Compound; Symmetry; Case; Functional; Remark; Result
4H-carborundum; -; defect pair of As incorporated on the Si sublattice and Sc incorporated on the Si sublattice, in its lowest form at each charge; HSE; not checked against measurements; "ΔE_form at ε_vol = -1.5% (hydrostatic), q = +1, E_F at VBM 240 meV; ΔE_form at ε_vol = +1.5% (hydrostatic), q = +1, E_F at VBM -236 meV; strain-induced shift in formation energy under -2% in-plane biaxial strain on (001), q = +1, E_F = E_VBM 740 meV; strain-induced shift in formation energy under +2% in-plane biaxial strain on (001), q = +1, E_F = E_VBM -586 meV; strain-induced shift in formation energy for the lowest-energy defect orientation, uniaxial stress along [100], -1% strain, q = +1, E_F = E_VBM 191 meV; strain-induced shift in formation energy for the lowest-energy defect orientation, uniaxial stress along [100], +1% strain, q = +1, E_F = E_VBM -104 meV"
bare β-Ga2O3(010); -; C atom (bonded to O and Mo, and to O of the surface) of intact adsorbed Mo(CO)6, coverage 0.73 per nm²; HSE06 ΔSCF on r2SCAN+rVV10 geometries; "its lab check passed, but had no case like this; the surface is metastable, as it has a lower form; less sure, as electrons probably drifted into a level that the hole pulls down"; E_B(C 1s) (adsorbate-free surface E_vac = 0, calibrated to one experimental line) 294.20 eV
SiFN(CH3)2 adsorbed on Si-terminated Mo5Si3(110); -; -; rev-vdW-DF2; this method missed its lab check; ΔE_form against gas-phase CH4, NH3, SiH4, HF and H2 -0.89 eV
dissociation of adsorbed CH3CH2I into adsorbed C2H5 and I on F-precovered Ir(111) (11.6 F atoms per nm²); -; 1.03 nm² cell; RPBE//rev-vdW-DF2; -; "E_a from the adsorbed reactant 0.58 eV; reverse reaction barrier with respect to separately adsorbed products 1.19 eV; ΔE_a,app (covered − clean), with gas-phase reference states -0.68 eV"
amorphous Ru30Al45C25; -; melt-quenched, atoms at rest; LDA + Kubo-Greenwood on PBEsol geometries; "the same calculation in r2SCAN missed its lab check on glasses; the true value may be far higher, owing to localization; some light atoms bonded to each other; not fully relaxed; a learned potential made the glass"; residual dc resistivity 367 μΩ cm
thermal ALD of Ni on Ni(111) from Ni(tmeda)Cl2, then O3; -; doses: 10 Pa for 2 s then 100 Pa for 10 s, with 5 s purges, tmeda: tetramethylethylenediamine; a mean-field microkinetic model on optB88-vdW//rev-vdW-DF2 (worse than guessing on published processes); "this model missed its lab check; the growth of metal is probably false, as such processes give oxides; the model has no sink for the precursor's carbon, so any that stays limits growth; no growth of Ni, with solid NiO favoured; that may be false, as this functional puts deposition too far uphill"; "net growth per cycle (GPC) of Ni at 100 °C 0.00 atoms/nm²; net growth per cycle (GPC) of Ni at 200 °C 0.00 atoms/nm²; net growth per cycle (GPC) of Ni at 300 °C 0.00 atoms/nm²; net growth per cycle (GPC) of Ni at 400 °C 0.00 atoms/nm²"
Si3N4/Al0.25Ga0.75N stack with interfaces on the polar Al0.25Ga0.75N faces; -; "N atom (bonded to 2 Si at 1.66 to 1.71 Å with an angle of 151°; 2.8 Å from the defect's centre; 1.4 Å into the amorphous Si3N4 from the interface at the N face (000-1) of Al0.25Ga0.75N) at an N dangling bond (backed by two Ga and one Al) (charge -1; 0.7 Å into the Al0.25Ga0.75N from the interface at the N face (000-1) of Al0.25Ga0.75N) in a stack"; HSE; "one small model of the interface; the defect has rebonded away from its first site"; net charge on N from ground-state IAO population analysis -1.18 e
a 2-atom W cluster on bare InP(110); -; lowest form found, including any reaction with the surface; r2SCAN+rVV10; "this method missed its lab check; an atom lies within the surface; the lowest form lies wholly beneath the top layer; it reacts with the surface, and a lower structure may well be missing"; "energy released per atom when isolated adatoms aggregate into the cluster (positive if exothermic) 0.52 eV; excess energy per atom relative to the bulk metal 2.43 eV"
titanium(IV) oxide; P42/mnm, no. 136; decohesion between adjacent (101) planes, rutile-type structure, cut between atomic planes 0.97 Å apart, with O outermost on both sides; r²SCAN; on a k-mesh that may miss the band edges; "computed bandgap at a rigid opening displacement of 0.15 Å 2.11 eV; computed bandgap at a rigid opening displacement of 0.3 Å 1.96 eV; computed bandgap at a rigid opening displacement of 0.41 Å 1.88 eV; computed bandgap at a rigid opening displacement of 0.45 Å 1.85 eV; computed bandgap at a rigid opening displacement of 0.6 Å 1.78 eV; computed bandgap at a rigid opening displacement of 0.8 Å 1.73 eV"
otherwise passivated Si(110):H surface; -; reaction CH3* + H* → CH4(g) (recombinative desorption) at two top atoms that face each other across a trough (Si-CH3 and Ge-H), 1.25 nm² cell; transition-state theory on HSE06-D3(BJ)//r2SCAN+rVV10 with a ωB97M-V cluster correction; r2SCAN+rVV10 missed its lab check on barriers; "log10 of the rate constant of crossing the barrier in s⁻¹ from the start of the path at 400 °C -9.6; log10 of the rate constant of crossing the barrier in s⁻¹ from the start of the path at 600 °C -4.4; log10 of the rate constant of crossing the barrier in s⁻¹ from the start of the path at 800 °C -1.1; log10 of the rate constant of crossing the barrier in s⁻¹ from the start of the path at 1000 °C 1.1"
the reaction SiBr3CH3* → SiBr2CH3* + Br* on Si-terminated hexagonal MoSi2(10-11); -; -; harmonic transition-state theory on RPBE//rev-vdW-DF2; "the surface itself rearranges; the reactant is unbound in this method, so this means little"; "lg(k_fwd/s⁻¹) at 200 °C 0.9; lg(k_fwd/s⁻¹) at 300 °C 2.9; lg(k_fwd/s⁻¹) at 400 °C 4.3"
pentatitanium trisilicide; P63/mcm, no. 193; Sb diffusion via vacancies, starting from Sb on Ti's site and a vacancy of Ti, whose lowest pair has Sb moved to Si's site; r²SCAN; -; "transition-state antimony magnetic moment 0 μB; relaxation volume at the saddle point 8.7 Å³; shortest Sb–Si separation in the transition-state geometry 2.64 Å; shortest Sb–Ti separation in the transition-state geometry 2.71 Å"
GaN(0001) surface with 3/4 of the topmost Ga atoms terminated by OH and the remaining 1/4 by H2O; -; "Zn atom (in C2H5Zn; bonded to C, and to 3 O of the surface) of the adsorbed product of the step O-H* + ZnEt2 → O-ZnEt* + C2H6, coverage 0.95 per nm²"; r2SCAN on r2SCAN+rVV10 geometries; "the slab has an unscreened polarization field; the surface is metastable, as it has a lower form; the product may have lower forms"; "Bader effective charge of zinc in the ground state 1.09 e; QTAIM charge of Zn in the presence of the core hole, including the hole's charge 1.67 e; increase in the adsorbate's Bader electron population with the core hole (an overestimate of the charge transfer) 0.21"
unsupported monoclinic θ-Al2O3(001) film (C2/m, 6 cation layers); -; indexed on a 11.8 × 2.9 × 5.6 Å cell, at -2% biaxial strain, bare; HSE06 on r2SCAN+rVV10 geometries; not checked against measurements; "surface energy σ (mean of both faces, relative to the equally strained crystal) 1.93 J/m²; energy relative to the bulk α (corundum, R-3c) phase without strain 403.4 meV per cation"
fluorinated monoclinic ZrO2(-111), with 18.0 F per nm²; -; "top Zr atom (originally bonded to 6 F; already out on the surface, 6.4 Å from its lattice site) carrying 1 NMe3, in a rebuilt form of the surface, 1.33 nm² cell"; r2SCAN+rVV10; "the surface has many rebuilt forms, and lower ones may exist; the surface is metastable, as it has a lower form"; "net Bader charge on the Zr atom 2.82 e; Q_Bader(ligands, total) 0.17 e; outward atomic displacement of Zr -0.13 Å; shortest surface bond of the Zr atom 2.07 Å; number of unbroken bonds between the Zr atom and the surface 3"
gaseous TaF2(OH); -; name: difluoro(hydroxo)tantalum; binary-encounter-Bethe (BEB) theory on G0W0 levels//ωB97X-D3(BJ); not checked against measurements; "total electron impact ionisation cross-section at 50 eV 8.57 Å²; total electron impact ionisation cross-section at 70 eV 9.32 Å²; total electron impact ionisation cross-section at 100 eV 9.39 Å²; total electron impact ionisation cross-section at 200 eV 7.99 Å²; total electron impact ionisation cross-section at 500 eV 5.01 Å²; total electron impact ionisation cross-section at 1000 eV 3.12 Å²"
bare monoclinic HfO2(-111); -; "surface O atom (bonded to 2 Hf, and to Al of the adsorbate; level with the adsorbate-free surface's top heavy atom) beside intact adsorbed AlMe3, coverage 0.76 per nm²"; r2SCAN ΔSCF on r2SCAN+rVV10 geometries; its lab check passed, but had no case like this; "E_B(O 1s) (adsorbate-free surface E_vac = 0, calibrated to one experimental line) 535.12 eV; O 1s core-level shift with respect to the substrate line -0.36 eV; initial-state part of BE(O 1s) − BE(substrate O 1s) -0.79 eV; final-state relaxation term in BE(O 1s) − BE(substrate O 1s) 0.43 eV"
a-In-Ga-O (cation ratio In:Ga = 2:1); -; "In atom (neighbours O at 2.12, 2.13, 2.20, 2.29, 2.31 and 2.46 Å; nearest metal Ga at 3.15 Å; 2.14 Å from the defect) at an O vacancy (charge +1; the missing O was bonded to 2 In and 1 Ga; nearest metals Ga at 1.8 Å, In at 2.1 Å, In at 2.3 Å, In at 3.2 Å and Ga at 3.3 Å)"; r²SCAN; "a learned potential made the glass; the structure isn't a minimum in HSE06; it may ionize in a larger cell; this form is never the stable one in HSE06"; "site-projected s spin magnetisation (PAW sphere) 0.023 electrons; p spin population ρ_p inside the atom's PAW sphere 0.015 electrons; d spin density integrated over the atom's PAW sphere 0.004 electrons"
dissociation of adsorbed HCOOH into COOH* and H* on Ru(10-15) carrying 0.6 p-cymene per nm²; -; 1.69 nm² cell, cymene: p-cymene; harmonic transition-state theory on rev-vdW-DF2; "this method missed its lab check on clean surfaces' barriers; an adsorbed state may be short-lived; the search may have missed a lower arrangement of the layer"; "lg(k_fwd/s⁻¹) at 200 °C 9.9; lg(k_fwd/s⁻¹) at 300 °C 10.5; lg(k_fwd/s⁻¹) at 400 °C 11.0"
Rh(EtCp)(CO)2 adsorbed on Rh(111) precovered with 10.2 O per nm²; -; 1.57 nm² cell; rev-vdW-DF2; -; "shortest Rh_ads–Rh_surf distance 2.65 Å; closest C(ads)–Rh(surf) contact 1.96 Å; longest C–C bond in the adsorbed species 1.53 Å; longest Rh-C bond length in the adsorbate 2.36 Å; d(C–O) in the adsorbate 1.17 Å"
hydroxylated wurtzite ZnO(0001), with 5.6 bridging OH per nm²; -; "C atom (bonded to 3 H and C; one of 2 alike) of intact adsorbed ZnEt2, coverage 0.92 per nm²"; r2SCAN on r2SCAN+rVV10 geometries; "the slab has an unscreened polarization field; at best metastable, as a reacted form is lower; a bond of the surface opens"; "Bader effective charge of carbon in the ground state -0.01 e; QTAIM charge of C in the presence of the core hole, including the hole's charge -1.06 e; increase in the adsorbate's Bader electron population with the core hole (an overestimate of the charge transfer) 0.19; initial-state C 1s CLS range over like atoms (max − min) 0.30 eV"
a-In-Ga-O (cation ratio In:Ga = 1:5); -; "O atom (bonded to 2 Ga; 3.97 Å from the defect) at an O vacancy with two H 4.2 and 7.2 Å away (charge +2; as one H on metal and a hydroxyl; the missing O was bonded to 3 Ga; the metals nearest to the vacant site are Ga at 1.9 Å, Ga at 2.2 Å, Ga at 2.3 Å, Ga at 3.0 Å and Ga at 3.0 Å)"; LAK on r2SCAN geometries; "such values missed their lab check; a learned potential made the glass"; ¹⁷O NMR quadrupolar coupling parameter C_Q 4.95 MHz
ceria (CeO2); Fm-3m; Sc on Ce's site, net spin 2 μB at charge +1 and 1 μB at charge 0; HISS; "the same atoms are lower as another defect; such values missed their lab check"; emission FWHM at 0 K for electron capture in charge state +1 0.55 eV
pristine (-111) facet of m-ZrO2; -; Br atom (bonded to 2 Zr of the surface) of reacted Br2 (split into Br (on Zr) and Br (on O and Zr)), coverage 0.75 per nm²; r2SCAN+rVV10; other products may be lower; "closest Br–Zr contact distance to the surface 2.85 Å; largest Br(adsorbate)–Zr(surface) bond distance 3.10 Å; Δz above the uppermost heavy atom of the adsorbate-free surface 1.2 Å"
gas-phase reaction MoH2Cp2 + Si(CH3)(OSiH3)3 → MoH2(CH3)Cp + Si(OSiH3)3(cyclo[CHCHCHCHCH]); -; "second reactant: a molecular model of a methyl; surface modeled: a low-k organosilicate"; ωB97M-V//ωB97X-D3(BJ); not checked against measurements; H(TS) − ΣH(isolated starting reactants) at 298 K for step 1 of 2 on the singlet path 327.6 kJ mol⁻¹
clean InAs(110); -; band of the symmetric Mo-O stretch of O bonded to In and Mo (one mode per cell) at the reacting site after the step MoO2Cl2 → MoO2Cl* + Cl*, 1.6 nm² cell; r2SCAN+rVV10; the product may have lower forms; harmonic normal-mode frequency 905 cm^-1
rhombohedral perovskite lanthanum aluminium oxide; -; Cu in an interstitial position; G₀W₀@r2SCAN + r2SCAN relaxation energies; "a lower state may be missing; less sure for a partly filled d or f shell; r2SCAN misplaces the host's 4f levels; the host's gap may be too narrow; not converged with the cell's size; not checked against measurements"; "trap level E_t − E_v (+3/+2) 0.79 eV; trap level E_t − E_v (+2/+1) 2.46 eV"
reaction Si3H8* → SiH3SiHSiH3* + H* on Si-terminated TaSi2(10-12) precovered with 3.9 N(CH3)2 per nm²; -; 1.53 nm² cell; optB88-vdW//rev-vdW-DF2; "the same calculation in rev-vdW-DF2 missed its lab check on clean surfaces' barriers; the saddle has no imaginary mode on a rigid slab; the layer rearranges into a higher form than its reference, and a lower one may exist; the saddle is mainly another motion than the bond's breaking; it binds differently on the clean surface"; ΔE_a,app (covered − clean), with gas-phase reference states 1.24 eV
[Ga(C6H5N3)2(H2O)4]3+ (solvent: water); -; "octahedral, singlet, ligand bound by 2 ring N, protonated at ring N ×2; ligand, in any protonation state: benzotriazole"; B3LYP-D4/C-PCM with no outer waters; -; maximum harmonic frequency ω_max 3790 cm^-1
silicon(IV) oxide; P41212, no. 92; α-cristobalite structure, in tension along [100], other stresses relaxed; r²SCAN; -; "Cauchy stress at 1% tensile strain 0.59 GPa; Cauchy stress at 2.5% tensile strain 1.38 GPa; Cauchy stress at 5% tensile strain 2.70 GPa; Cauchy stress at 6.2% tensile strain 3.38 GPa; Cauchy stress at 6.9% tensile strain 3.65 GPa; Cauchy stress at 7.5% tensile strain 4.11 GPa"
O vacancy capturing one H in amorphous In-La-O (In:La = 5:1); -; -; HSE06 (relaxed in HSE06); "a learned potential made the glass; not checked against measurements"; "spread (1σ) over sites in the reaction energy per H of H2 gas filling the vacancy, with charge 0 empty and +1 filled and the Fermi energy at the CBM 0.30 eV; spread (1σ) over sites in the reaction energy per H of H2 gas filling the vacancy, with charge +2 empty and +1 filled and the Fermi energy at the CBM 0.15 eV"
a-In-Zn-O (cation ratio In:Zn = 2:1); -; O atom (neighbours Zn at 1.97 Å (which has 4 O), Zn at 1.98 Å (4 O), In at 2.06 Å (4 O), In at 2.35 Å (6 O)), defect-free, quenched sample 5, 1 eV broadening, energy scale calibrated to ZnO's measured peak; LAK with a full core hole on r2SCAN geometries; "not checked against measurements; a learned potential made the glass"; "peak absorption cross section at the oxygen K edge (1st peak out of 2) 0.96 Mb; O K-edge XAS peak cross-section (peak 2 of 2) 0.70 Mb"